rhombohedral AgPt4(10-11) surface (R-3m, #166), 9.5 Å thick
functional: DFT-HSE06
density of states within about 0.2 eV of the Fermi level: 0.901 states/eV per atom

rhombohedral Ta3C2(10-11) surface (R-3c, #167), 9.0 Å thick
functional: DFT-r2SCAN
density of states within about 0.2 eV of the Fermi level: 0.520 states/eV per atom

tetragonal Al4PtIr3(110) surface (P4/mmm, #123), 8.2 Å thick
functional: HISS
density of states within about 0.2 eV of the Fermi level: 0.326 states/eV per atom

tetragonal RuCrNb2 (P4/mmm, #123)
functional: mBEEF
density of states within about 0.2 eV of the Fermi level: 0.405 states/eV per atom
mean Fermi velocity: 4.290 10⁵ m/s

FeB2, (10-10) slab, thickness ~10 Å, Ru replacing the outermost Fe atoms
functional: SCAN+rVV10
density of states within about 0.2 eV of the Fermi level: 0.322 states/eV per atom

tetragonal Al4Ni3Pt(100) surface (I4/mmm, #139), 6.2 Å thick
functional: DFT-PBEsol
remark: doubtful
density of states within about 0.2 eV of the Fermi level: 0.443 states/eV per atom

Zr2ZnAl, (100) film, about 11 Å thick ({110} on the underlying tetragonal axes), with Ga for the outermost Al
functional: AM05
density of states within about 0.2 eV of the Fermi level: 0.978 states/eV per atom

tetragonal RuW8 (I4/mmm, #139)
functional: DFT-PBEsol
density of states within about 0.2 eV of the Fermi level: 0.804 states/eV per atom
shear modulus (Hill average): 136.3 GPa
Young's modulus (Hill average): 358.2 GPa
elastic constant C11: 504.8 GPa
elastic constant C12: 219.3 GPa
elastic constant C13: 234.2 GPa